Relaxed structures from a DFT study of TiCp2 adsorbed on Si/Ti-terminated C54-TiSi2(131) (axes a < b < c)

They can include metastable forms and reference structures, such as a clean host or a free molecule. Learned potentials proposed many of the starting structures, and made any amorphous part.

A slab (C10H10Si80Ti41), relaxed in rev-vdW-DF2 with the first 60 atoms held:
141
Lattice="15.1954 0 0 -5.8496 12.1247 0 0 0 25" pbc="T T F"
Si 11.738 0.119 6.04
Si 14.413 0.924 6
Ti 1.853 1.734 6.02
Si 4.489 2.544 6.04
Si 7.165 3.349 6
Ti 9.801 4.159 6.02
Si 12.437 4.969 6.04
Si -0.084 5.774 6
Ti 2.553 6.584 6.02
Si 5.189 7.394 6.04
Si 7.864 8.199 6
Ti 10.5 9.009 6.02
Si -2.059 9.819 6.04
Si 0.616 10.623 6
Ti 3.252 11.434 6.02
Si 3.791 0.17 6.575
Ti 6.427 0.98 6.596
Si 9.063 1.79 6.615
Si 11.738 2.595 6.575
Ti -0.821 3.405 6.596
Si 1.815 4.215 6.615
Si 4.49 5.019 6.575
Ti 7.126 5.83 6.596
Si 9.763 6.64 6.615
Si -2.758 7.444 6.575
Ti -0.122 8.255 6.596
Si 2.514 9.065 6.615
Si 5.189 9.869 6.575
Ti 7.826 10.679 6.596
Si -4.734 11.49 6.615
Si 10.264 0.332 8.302
Ti 12.9 1.142 8.322
Si 0.341 1.952 8.342
Si 3.016 2.757 8.302
Ti 5.652 3.567 8.322
Si 8.288 4.377 8.342
Si 10.963 5.181 8.302
Ti -1.596 5.992 8.322
Si 1.04 6.802 8.342
Si 3.715 7.606 8.302
Ti 6.351 8.417 8.322
Si 8.988 9.227 8.342
Si -3.533 10.031 8.302
Ti -0.897 10.842 8.322
Si 1.74 11.652 8.342
Ti 2.279 0.388 8.898
Si 4.915 1.198 8.918
Si 7.59 2.002 8.878
Ti 10.226 2.812 8.898
Si 12.862 3.623 8.918
Si 0.342 4.427 8.878
Ti 2.978 5.237 8.898
Si 5.614 6.048 8.918
Si 8.289 6.852 8.878
Ti 10.925 7.662 8.898
Si -1.634 8.473 8.918
Si 1.041 9.277 8.878
Ti 3.677 10.087 8.898
Si 6.313 10.898 8.918
Si 8.988 11.702 8.878
Si 14.038 2.162 10.609
Si 6.813 4.573 10.608
Si -0.433 7.006 10.626
Si 7.509 9.43 10.624
Si 0.247 11.859 10.62
Ti 8.725 0.547 10.672
Si 11.358 1.377 10.678
Ti 1.467 3.001 10.724
Si 4.134 3.796 10.667
Ti 9.422 5.404 10.673
Si 12.065 6.227 10.679
Ti 2.189 7.829 10.669
Si 4.811 8.638 10.678
Ti 10.126 10.255 10.675
Si -2.43 11.086 10.697
Si 3.445 1.463 11.207
Ti 6.074 2.217 11.217
Si 11.393 3.876 11.169
Ti -1.173 4.643 11.226
Si 4.152 6.266 11.196
Ti 6.794 7.053 11.162
Si -3.1 8.725 11.183
Ti -0.473 9.482 11.231
Si 4.849 11.138 11.159
Ti 7.465 11.904 11.174
Si 0.736 0.615 11.258
Si 8.671 3.035 11.269
Si 1.458 5.475 11.322
Si 9.38 7.89 11.261
Si 2.104 10.308 11.28
Si 3.473 8.826 12.842
Si 10.006 1.563 12.898
Ti 12.509 2.376 12.866
Ti 5.33 4.776 12.873
Si 10.696 6.421 12.918
Ti -1.979 7.229 12.87
Ti 5.967 9.643 12.863
Si -3.797 11.284 12.942
Ti -1.27 12.085 12.902
Si 7.17 0.725 12.962
Si -0.11 3.189 13.025
Si 2.792 4.05 13.026
Si 7.868 5.585 12.957
Si 0.613 7.968 12.973
Si 8.556 10.434 12.964
Si 14.432 0.76 13.363
Ti 9.894 4.067 13.441
Si 5.411 7.218 13.423
Ti 10.588 8.924 13.443
Ti 3.357 11.341 13.417
Ti 1.903 1.697 13.458
Si 4.628 2.41 13.529
Si 7.26 3.201 13.491
Si 12.514 4.809 13.505
Si 7.928 8.051 13.479
Si -1.942 9.672 13.524
Si 0.706 10.482 13.502
Si 6.031 12.088 13.512
Si -0.148 5.604 13.624
Ti 2.608 6.557 13.925
Ti 1.33 4.064 15.156
H 1.539 0.853 15.377
H 3.333 9.149 15.609
C 3.013 8.118 15.733
H -0.891 2 15.782
C 1.671 7.664 15.799
H 0.777 8.279 15.765
C 1.352 1.839 15.868
C 3.874 7.014 15.95
H 4.957 7.049 16.024
C 1.707 6.27 16.108
C 0.049 2.336 16.213
C 3.08 5.862 16.192
H 3.484 4.905 16.509
H 0.814 5.744 16.475
H 3.377 2.343 16.684
C 2.302 2.516 16.697
C 0.208 3.347 17.176
C 1.599 3.455 17.479
H -0.593 3.941 17.612
H 2.036 4.154 18.189

A slab (C10H10Si80Ti41), relaxed in rev-vdW-DF2 with the first 60 atoms held:
141
Lattice="15.1954 0 0 -5.8496 12.1247 0 0 0 25" pbc="T T F"
Si 11.738 0.119 6.04
Si 14.413 0.924 6
Ti 1.853 1.734 6.02
Si 4.489 2.544 6.04
Si 7.165 3.349 6
Ti 9.801 4.159 6.02
Si 12.437 4.969 6.04
Si -0.084 5.774 6
Ti 2.553 6.584 6.02
Si 5.189 7.394 6.04
Si 7.864 8.199 6
Ti 10.5 9.009 6.02
Si -2.059 9.819 6.04
Si 0.616 10.623 6
Ti 3.252 11.434 6.02
Si 3.791 0.17 6.575
Ti 6.427 0.98 6.596
Si 9.063 1.79 6.615
Si 11.738 2.595 6.575
Ti -0.821 3.405 6.596
Si 1.815 4.215 6.615
Si 4.49 5.019 6.575
Ti 7.126 5.83 6.596
Si 9.763 6.64 6.615
Si -2.758 7.444 6.575
Ti -0.122 8.255 6.596
Si 2.514 9.065 6.615
Si 5.189 9.869 6.575
Ti 7.826 10.679 6.596
Si -4.734 11.49 6.615
Si 10.264 0.332 8.302
Ti 12.9 1.142 8.322
Si 0.341 1.952 8.342
Si 3.016 2.757 8.302
Ti 5.652 3.567 8.322
Si 8.288 4.377 8.342
Si 10.963 5.181 8.302
Ti -1.596 5.992 8.322
Si 1.04 6.802 8.342
Si 3.715 7.606 8.302
Ti 6.351 8.417 8.322
Si 8.988 9.227 8.342
Si -3.533 10.031 8.302
Ti -0.897 10.842 8.322
Si 1.74 11.652 8.342
Ti 2.279 0.388 8.898
Si 4.915 1.198 8.918
Si 7.59 2.002 8.878
Ti 10.226 2.812 8.898
Si 12.862 3.623 8.918
Si 0.342 4.427 8.878
Ti 2.978 5.237 8.898
Si 5.614 6.048 8.918
Si 8.289 6.852 8.878
Ti 10.925 7.662 8.898
Si -1.634 8.473 8.918
Si 1.041 9.277 8.878
Ti 3.677 10.087 8.898
Si 6.313 10.898 8.918
Si 8.988 11.702 8.878
Si 14.038 2.16 10.63
Si 6.82 4.588 10.615
Si -0.433 7.001 10.615
Si 7.499 9.43 10.621
Si 0.256 11.855 10.629
Ti 8.723 0.551 10.675
Si 11.361 1.38 10.683
Ti 1.466 2.977 10.695
Si 4.125 3.801 10.671
Ti 9.427 5.406 10.665
Si 12.073 6.224 10.674
Ti 2.176 7.824 10.689
Si 4.809 8.649 10.687
Ti 10.121 10.253 10.659
Si -2.42 11.088 10.688
Ti 6.092 2.217 11.171
Si 11.398 3.879 11.171
Ti -1.162 4.629 11.236
Si 4.161 6.285 11.168
Ti 6.777 7.062 11.193
Si -3.103 8.727 11.178
Ti -0.481 9.485 11.229
Si 4.845 11.141 11.169
Ti 7.463 11.902 11.179
Si 0.731 0.61 11.264
Si 3.434 1.463 11.263
Si 8.679 3.042 11.256
Si 1.453 5.44 11.286
Si 9.374 7.891 11.258
Si 2.126 10.308 11.286
Si -3.814 11.267 12.837
Si 10.008 1.569 12.897
Ti 12.505 2.397 12.886
Ti 5.303 4.804 12.869
Si 10.694 6.425 12.899
Ti -1.982 7.236 12.865
Ti 5.979 9.67 12.873
Ti -1.25 12.076 12.911
Si 7.158 0.739 12.974
Si 2.808 3.938 13.024
Si 7.884 5.604 12.951
Si 0.614 8.003 12.975
Si 3.47 8.844 12.96
Si 8.589 10.463 12.989
Si -0.107 3.187 13.081
Si 14.399 0.782 13.375
Ti 9.893 4.075 13.435
Ti 2.668 6.456 13.428
Ti 10.59 8.922 13.432
Ti 3.36 11.349 13.442
Si 4.788 2.396 13.506
Si 7.269 3.207 13.459
Si 12.533 4.83 13.518
Si 5.344 7.252 13.5
Si 7.922 8.068 13.467
Si -1.957 9.673 13.531
Si 0.712 10.478 13.502
Si 6.038 12.111 13.525
Si -0.083 5.656 13.557
Ti 1.831 1.613 13.866
Ti 1.457 4.457 15.174
H 2.691 7.413 15.281
H -4.04 11.046 15.577
C 1.839 0.002 15.692
H 4.04 0.414 15.726
C 3.018 0.785 15.775
C 2.252 6.527 15.812
C 0.722 0.848 15.878
H 14.882 0.535 15.974
H 0.094 7.141 15.983
C 2.644 2.127 16.06
C 1.208 2.17 16.11
H 3.353 2.916 16.294
C 0.901 6.485 16.301
H 4.08 5.391 16.444
H 0.564 2.944 16.55
C 3.014 5.572 16.563
C 0.826 5.466 17.271
C 2.127 4.909 17.438
H -0.074 5.157 17.802
H 2.383 4.097 18.115
